Simulation summary

strontium cobalt antimonide SrCo2Sb2 in I4/mmm, (1 0 1) surface plane, 4.0 Å film | r2SCAN | electron work function 4.48 eV
yttrium nickel antimonide YNi2Sb2, slab model of the (100) surface, about 9 Å thick (on the ordered crystal's own axes), with Pd for the outermost Ni | r2SCAN | electron work function 4.36 eV
IrSb in P63/mmc, (11-20) surface, 12.0 Å film | PBEsol | electron work function 4.90 eV
Cu2GeTe3(0 1 0) in Imm2, 6.3 Å film | PBEsol | electron work function 4.76 eV
intermetallic Hf3AuCu2Zn3(10-10) in P-62m, 12.0 Å film | r²SCAN+SOC | electron work function 3.97 eV
Ta4Ru5Zn in P4/mmm, (110) surface, 8.9 Å film | vdW-DF3-opt1 | electron work function 4.81 eV
intermetallic Sc4PdZnGa2, slab model of the (11-20) surface, about 9 Å thick ({110} on the underlying cubic axes), with Al for the outermost Ga | PBEsol | electron work function 3.72 eV
gold indium antimonide Au4In2Sb in R-3m, (0001) surface plane, 13.2 Å film | HSE06 | electron work function 4.39 eV
Y8Ag2Ga, (100) film, about 8 Å thick (on the ordered crystal's own axes) | r2SCAN | electron work function 3.23 eV
calcium titanium nitride CaTi2N3 in Immm, (0 1 0) surface plane, 4.1 Å film | LDA | electron work function 2.45 eV
intermetallic Ca2RuGa3(10-10) in P63/mmc, 14.2 Å film | MS-B86bl | electron work function 2.52 eV
intermetallic HgTl(1 1 0) in Pm-3m, 8.0 Å film | SG4 (remark: doubtful) | electron work function 3.75 eV
intermetallic PdCd(1 1 0) in P4/mmm, 6.4 Å film | mBEEF | electron work function 4.37 eV
intermetallic NiAuSn4(0 0 1) in P21/c, 13.2 Å film | r2SCAN | electron work function 4.44 eV
intermetallic NbVRu2(1 1 0) in P4/mmm, 8.2 Å film | LDA | electron work function 4.92 eV
intermetallic Y2RhSn(0 1 0) in P21/m, 5.8 Å film | optB88-vdW | electron work function 3.54 eV
intermetallic Zr3PtNi2Zn3(10-10) in P-62m, 6.0 Å film | r²SCAN+rVV10 | electron work function 3.69 eV
ScCoPtGa in F-43m, (110) surface, 8.7 Å film | r2SCAN (remark: doubtful) | electron work function 3.93 eV
MnCo3 in I4/mmm, (100) surface, 6.9 Å film | HSEsol (remark: doubtful) | electron work function 4.15 eV
TeSe2, P substituting for Se in a sheet, 1 in 24 | r2SCAN | electron work function 5.70 eV
hafnium zirconium bismuth antimonide HfZrBiSb, slab model of the (11-20) surface, about 10 Å thick, with Sn for the outermost Bi | PBEsol | electron work function 4.04 eV
rhodium platinum germanide RhPtGe2 in Pmn21, (0 1 0) surface plane, 5.5 Å film | r2SCAN | electron work function 4.83 eV
intermetallic PdNi5(11-20) in P-6m2, 3.8 Å film | r2SCAN | electron work function 4.46 eV
intermetallic Ni3AuZn2(1 1 0) in P4/mmm, 4.0 Å film | vdW-DF-cx (remark: doubtful) | electron work function 4.65 eV
intermetallic WRuNi2(1 0 0) in I-4m2, 5.5 Å film | HSE06 | electron work function 4.55 eV
MgPd5Zn2 in I4/mmm, (100) surface, 4.1 Å film | HSE06 | electron work function 4.39 eV
tetragonal GeP(1 1 0) in I4mm, 10.0 Å film | HISS | electron work function 4.44 eV
scandium cobalt arsenide Sc2CoAs in Amm2, (0 1 0) surface plane, 10.7 Å film | HSE06 | electron work function 3.81 eV
scandium tin oxide Sc6Sn2O in P-3m1, (0001) surface plane, 20.4 Å film | LDA | electron work function 3.47 eV
BaAuNiSn2 in P4/nmm, (100) surface, 9.4 Å film | r2SCAN | electron work function 3.66 eV
IrPt2, (10-10) film, about 12 Å thick ({211} on the underlying cubic axes), with Ni for the outermost Pt | r2SCAN (remark: doubtful) | electron work function 5.05 eV
intermetallic HfRhNiSn(1 1 0) in F-43m, 4.5 Å film | r²SCAN+rVV10 | electron work function 4.19 eV